At the r2SCAN level, Sc3RuPd2 in P4/mmm shows a shear modulus of 43.1 GPa, a Young's modulus of 116 GPa, a Poisson ratio of 0.35, a density of 7.19 g/cm³, a hydrostatic bulk modulus of 128 GPa and a universal anisotropy index of 0.89.
At the r²SCAN+rVV10 level, Pr2BC in C2/m shows a shear modulus of 22.6 GPa, a Young's modulus of 58.8 GPa, a Poisson ratio of 0.30, a density of 5.64 g/cm³, a hydrostatic bulk modulus of 45.1 GPa and a universal anisotropy index of 3.7.